We ran RPBE//rev-vdW-DF2 on the surface reaction CH₃CH₂OH(ad) → CH₃CH₂O(ad) + H(ad) on ethylbenzene-modified Mo(110) (1.7 molecules nm⁻²) (1.75 nm² cell, PhEt: ethylbenzene) (remark: the search may have missed a lower arrangement of the layer; the clean surface's cell may differ in width) and found that its TS energy shift, covered minus clean surface, gas-referenced is 0.34 eV.
When Rh(hfac)(CO)₂* → Rh(CF₃C(O)CC(CF₃)O)(CO)₂* + H* on Rh(111) with 11.4 Al atoms nm⁻² preadsorbed (1.57 nm² cell, hfac: hexafluoroacetylacetonate) is calculated with r2SCAN+rVV10//rev-vdW-DF2 (remark: the same calculation in rev-vdW-DF2 missed its lab check on clean surfaces' barriers; the layer has a lower arrangement that the search missed; the surface itself rearranges; the layer rearranges into a higher form than its reference, and a lower one may exist; the search may have missed a lower arrangement of the layer; the slab's lower magnetic state isn't used; it binds differently on the clean surface), the TS energy shift, covered minus clean surface, gas-referenced is -1.01 eV.
When the reaction Ir(Me-amd)(CO)2* → Ir(CH3NC(CH3)NCH2)(CO)2* + H* on Ir(111) precovered with 5.6 CO per nm² (1.61 nm² cell, Me-amd: N,N'-dimethylacetamidinate) is calculated with RPBE//rev-vdW-DF2 (remark: it binds differently on the clean surface), the TS energy shift, covered minus clean surface, gas-referenced is 2.16 eV.
We ran RPBE//rev-vdW-DF2 on the reaction SiH₃CH₃* → SiH₂CH₃* + H* on Si-terminated PtSi(011) (axes b < a < c) precovered with 6.3 Cl per nm² (cell cross-section 1.58 nm^2) (remark: the surface itself rearranges; it binds differently on the clean surface) and found that its TS energy shift, covered minus clean surface, gas-referenced is 0.82 eV.